Compound  System  Theory  Remark  Result
adsorbed OH on the Al/Ru-terminated (110) surface of RuAl  periodic surface cell of 1.01 square nanometres  r²SCAN+rVV10//rev-vdW-DF2  not checked against measurements; the slab's lower magnetic state isn't used  average formation energy per adsorbed species at 1.0 per square nanometre, relative to H2O and H2 in the gas phase -0.86 eV; average formation energy per adsorbed species at 3.9 per square nanometre, relative to H2O and H2 in the gas phase -0.90 eV; average formation energy per adsorbed species at 5.9 per square nanometre, relative to H2O and H2 in the gas phase -0.89 eV; average formation energy per adsorbed species at 7.9 per square nanometre, relative to H2O and H2 in the gas phase -0.81 eV; average formation energy per adsorbed species at 9.9 per square nanometre, relative to H2O and H2 in the gas phase -0.81 eV
an adlayer of NH2 on Ir(100)  1.19 nm² cell  r²SCAN+rVV10//rev-vdW-DF2  -  average formation energy per adsorbed species at 10.1 per square nanometre, relative to NH3 and H2 in the gas phase -0.59 eV; average formation energy per adsorbed species at 11.8 per square nanometre, relative to NH3 and H2 in the gas phase -0.43 eV; average formation energy per adsorbed species at 13.4 per square nanometre, relative to NH3 and H2 in the gas phase -0.30 eV
adsorbed C2H5 on Al/Cu-terminated θ-CuAl2(101)  periodic surface cell of 1.41 square nanometres  RPBE//rev-vdW-DF2  not checked against measurements; the surface itself rearranges; at best metastable in rev-vdW-DF2; may be far too high, as forms that rebuild the surface were set aside  average formation energy per adsorbed species at 9.2 per square nanometre, relative to CH4 and H2 in the gas phase 2.74 eV; average formation energy per adsorbed species at 9.9 per square nanometre, relative to CH4 and H2 in the gas phase 2.94 eV